DFT results

TS3 of aqueous Ge-Si bond cleavage in Ge(OH)$_{3}$-SiH$_{3}$ (a SiGe cluster model) by OH⁻ with N(CH$_{3}$)$_{4}$⁺, 3 further explicit waters, etchant at 1 mol/L, its parts already together, associative path; at this point: H transfer | B3LYP-D4/C-PCM | Ge-Si bond distance (bond to the leaving group): 4.190 Å | magnitude of the imaginary wavenumber: 989 cm⁻¹
the transition state in the aqueous cleavage of the Ge-Si bond of GeH2(OH)-SiH3 (a cluster model of SiGe) by HF with H3O⁺, 3 further explicit waters, etchant at 1 mol/L, its parts already together, direct path with no adduct; at this point: Ge-F forms, Ge-Si breaks and 3 H transfers | B3LYP-D4/C-PCM | Ge-Si bond distance (bond to the leaving group): 3.061 Å | magnitude of the imaginary wavenumber: 359 cm⁻¹ | forming Ge–F bond distance: 1.850 Å | angle θ between the incipient bond and the bond to the leaving group (LG): 168 °
intermediate in the aqueous cleavage of the Ge-Si bond of Ge(SiH3)3-SiH3 (a cluster model of SiGe) by OH⁻ with N(CH3)4⁺, 3 further explicit waters, etchant at 1 mol/L, its parts already together, direct path with no adduct; at this point: with the bond broken and a new group on the center | B3LYP-D4/C-PCM | Ge-Si bond distance (bond to the leaving group): 4.044 Å | Ge–O distance to the incoming group: 1.856 Å | angle θ between the newly formed bond and the bond to the leaving group (LG): 53 °
first TS in the Ge-Si bond-breaking reaction of NH$_{2}$O⁻(aq) with the SiGe model cluster Ge(SiH$_{3}$)$_{2}$(OH)-SiH$_{3}$, 3 further explicit waters, etchant at 1 mol/L, associative path; at this point: Ge-O forms and H transfer | B3LYP-D4/C-PCM | Ge-Si bond distance (bond to the leaving group): 2.381 Å | magnitude of the imaginary wavenumber: 572 cm⁻¹ | forming Ge–O bond distance: 2.695 Å | angle θ between the incipient bond and the bond to the leaving group (LG): 71 °
first TS in the Ge-Si bond-breaking reaction of OH⁻(aq) with the SiGe model cluster Ge(SiH$_{3}$)(OH)$_{2}$-SiH$_{3}$, no further explicit waters, etchant at 1 mol/L, associative path; at this point: Ge-O forms and H transfer | B3LYP-D4/C-PCM | Ge-Si bond distance (bond to the leaving group): 2.401 Å | magnitude of the imaginary wavenumber: 69 cm⁻¹ | forming Ge–O bond distance: 2.787 Å | angle θ between the incipient bond and the bond to the leaving group (LG): 80 °
reaction intermediate for Ge–Si bond cleavage by OH⁻ in the SiGe cluster model GeH$_{2}$(SiH$_{3}$)-SiH$_{3}$ in aqueous solution, 4 further explicit waters, etchant at 1 mol/L, direct path with no adduct; at this point: with the bond broken and a new group on the center | B3LYP-D4/C-PCM | Ge-Si bond distance (bond to the leaving group): 4.191 Å | Ge–O distance to the incoming group: 1.840 Å | angle θ between the newly formed bond and the bond to the leaving group (LG): 50 °
Ge(SiH$_{3}$)(OH)F-SiH$_{3}$ (SiGe cluster model) + H2O at TS1 of aqueous Ge-Si bond cleavage, 3 further explicit waters, in pure water, associative path; at this point: Ge-O forms and 2 H transfers | B3LYP-D4/C-PCM | Ge-Si bond distance (bond to the leaving group): 2.396 Å | magnitude of the imaginary wavenumber: 685 cm⁻¹ | forming Ge–O bond distance: 1.981 Å | angle θ between the incipient bond and the bond to the leaving group (LG): 98 °
the third transition state in the aqueous cleavage of the Ge-Si bond of Ge(SiH3)(OH)2-SiH3 (a cluster model of SiGe) by OH⁻, 2 further explicit waters, etchant at 1 mol/L, associative path; at this point: H transfer | B3LYP-D4/C-PCM | Ge-Si bond distance (bond to the leaving group): 4.105 Å | magnitude of the imaginary wavenumber: 1183 cm⁻¹
second reaction intermediate in the oxidation of the Ge–Si bond of a Ge(SiH$_{3}$)(OH)$_{2}$-SiH$_{3}$ cluster (model of SiGe) by H$_{2}$O$_{2}$ in water, 6 further explicit waters, etchant at 1 mol/L, multistep oxidation; at this point: with the bond whole | B3LYP-D4/C-PCM | Ge-Si bond distance (bond to the leaving group): 2.965 Å
Int-2 in the breaking of the germanium–silicon bond of GeH(OH)$_{2}$–SiH$_{3}$ (cluster model for SiGe) by aqueous OH⁻ with N(CH$_{3}$)$_{4}$⁺, 3 further explicit waters, etchant at 1 mol/L, its parts already together, associative path; at this point: with the bond broken and a new group on the center | B3LYP-D4/C-PCM | Ge-Si bond distance (bond to the leaving group): 5.901 Å